Computed values

We ran r2SCAN meta-GGA on FeP₂ (space group Pnnm) (lattice parameters set to FeAs₂ values) (remark: without LO-TO splitting) and found that its highest optical phonon frequency at Γ is 382 1/cm.
When YInN₂ (space group P2₁/m) (+3% (010) biaxial strain) is calculated with SevenNet-0+D3(BJ) (machine-learned potential), the strain energy Es is 20.02 meV per atom and the ⟨σ∥⟩ (tension positive) is 7.492 GPa.
We ran DFT (PBEsol) on Co3Pd (space group P-3m1) (+3% uniaxial strain along [0001]) and found that its total magnetic moment per atom is 1.3 μ_B/atom.
We ran DFT (PBE) on Ta2Nb3N5 (space group R-3m) and found that its density of states within about 0.2 eV of the Fermi energy is 0.417 states/eV per atom.
When CaCdI4 (space group C2/m) is calculated with PBE+D3(BJ), the atomic volume is 37 Å³/atom.
When CaMgCd2Cl8 (space group P2/m) (+1.12% shear strain between [010] and [100]) is calculated with PBE+D3(BJ) (remark: doubtful), the hole conductivity effective mass (directional harmonic mean) is 1.642 m_0.
When BaSi₆N₈ (space group Imm2) is calculated with PET-MAD-S 1.6 (machine-learned potential), the formation energy is -1.3 eV/atom.
When CoIr (space group P-3m1) is calculated with DFT (PBEsol), the density of states within about 0.2 eV of the Fermi energy is 0.985 states/eV per atom, the mean carrier speed at the Fermi energy is 3.827 10⁵ m/s, the electron spin polarization in an energy window around EF is 0.94 %, the maximum site-projected spin moment is 1.581 Bohr magnetons, the free-carrier plasma energy averaged over all directions is 6.330 eV and the ωp (basal plane) is 6.608 eV.
We ran DFT (PBE) on TaVO₄ (space group P2/m) (remark: not the ground state) and found that its total magnetic moment per atom is 0.0 μ_B/atom.
When KAuO₂ (space group Cmcm) (lattice parameters set to KCuO₂ values) is calculated with DFT (PBEsol), the static dielectric constant κ is 5.
We ran SevenNet-l3i5 (machine-learned potential) on NaLiO₂ (space group P3m1) and found that its lowest ω_opt(Γ) (< 0 if imaginary) is 47.72 1/cm.
When HgMnTe₂ (space group P-3m1) (lattice parameters set to CdMnTe₂ values) is calculated with DFT (PBE), the total magnetic moment per atom is 0.9 μ_B/atom.